Calculated properties

formula	case	theory	remark	result
the (103)[010] symmetric tilt grain boundary in C11b WSi2	-	RPBE	not checked against measurements	GB energy 0.787 J m⁻²
the Σ3 (112)[1-10] symmetric tilt grain boundary in bcc Nb	-	PBEsol	the same calculation in r2SCAN missed its lab check; sensitive to the k-points	GB energy 0.270 J m⁻²
the Σ17 (334)[1-10] symmetric tilt grain boundary in CsCl-type IrAl	-	RPBE	not checked against measurements	GB energy 1.349 J m⁻²
hcp Re (20-21)[1-210] symmetric tilt grain boundary	-	PBEsol	the same calculation in r2SCAN missed its lab check	GB energy 1.018 J m⁻²
asymmetric 22.6° grain boundary (13 -11 3)/(7 13 -9) (Σ13) in CsCl-type NiAl	-	RPBE	not checked against measurements	GB energy 1.08 J m⁻²
Σ11 (332)[1-10] symmetric tilt grain boundary in diamond-cubic Si	-	PBEsol	not checked against measurements; may depend on the cell's size	GB energy 0.367 J m⁻²
the Σ21 (541)[-111] symmetric tilt grain boundary in CsCl-type RhAl	-	RPBE	not checked against measurements	GB energy 1.234 J m⁻²
the Σ43 (335)[1-10] symmetric tilt grain boundary in fcc Au	-	PBEsol	the same calculation in r2SCAN missed its lab check; a lower structure may exist	GB energy 0.399 J m⁻²
the (130) twin boundary in monoclinic HfO2	-	PBEsol	not checked against measurements; a lower structure may exist	GB energy 1.329 J m⁻²
(10-11) twin boundary in corundum Al2O3	-	HSE06	not checked against measurements; a lower structure may exist	GB energy 1.210 J m⁻²
asymmetric 21.8° grain boundary (1 -5 3)/(1 -17 5) (Σ21) in fcc Al	-	r²SCAN	not checked against measurements; sensitive to the k-points	GB energy 0.57 J m⁻²
(-112) twinning interface in monoclinic ZrO2	-	HSE06	not checked against measurements; a lower structure may exist; may depend on the cell's size	GB energy 1.287 J m⁻²
Σ75 (7-51)[11-2] symmetric tilt grain boundary in fcc Ag	-	RPBE	the same calculation in r2SCAN missed its lab check; a lower structure may exist	GB energy 0.328 J m⁻²
fcc Ir Σ13(431)[-111] STGB	-	RPBE	the same calculation in r2SCAN missed its lab check	GB energy 1.698 J m⁻²
(22-41)[1-100] symmetric tilt GB in hcp Hf	-	r²SCAN	this method missed its lab check; may depend on the cell's size	GB energy 0.753 J m⁻²; ΔV/A 0.10 Å
(102)[010] symmetric tilt grain boundary in θ-CuAl2	-	RPBE	not checked against measurements; sensitive to the k-points	GB energy 0.310 J m⁻²
the asymmetric 61.9° grain boundary (1 -5 5)/(-7 -1 1) (Σ17) in fcc Rh	-	r²SCAN	not checked against measurements	GB energy 1.07 J m⁻²
bcc W Σ3[1-10](11-1)/(-1-15) ATGB	-	PBEsol	the same calculation in r2SCAN missed its lab check	GB energy 1.319 J m⁻²
the Σ3 (55-1)/(117)[1-10] asymmetric tilt grain boundary in CsCl-type RuAl	-	PBEsol	not checked against measurements	GB energy 1.419 J m⁻²
hcp Ru (22-45)[1-100] symmetric tilt grain boundary	-	PBEsol	the same calculation in r2SCAN missed its lab check	GB energy 2.120 J m⁻²
the asymmetric 107° grain boundary (3 1 -7)/(-1 -5 7) in C54 TiSi2	with a the shortest axis and c the longest	RPBE	not checked against measurements	GB energy 1.25 J m⁻²
asymmetric 27.8° grain boundary (2 -8 7)/(-10 4 1) (Σ13) in fluorite AuAl2	-	RPBE	not checked against measurements; may depend on the cell's size	GB energy 0.78 J m⁻²
Σ25 (430)[001] symmetric tilt grain boundary in rock-salt TiN	-	PBEsol	not checked against measurements	GB energy 1.996 J m⁻²
the (110) twin boundary in MnP-type NiSi	-	PBEsol	not checked against measurements	GB energy 0.600 J m⁻²